DFT results

PBEsol predicts that Ra2Pt2Ag (#71) has a compression modulus of 66 GPa.
r²SCAN+U predicts that NiPtO4 (#109) has a compression modulus of 195 GPa.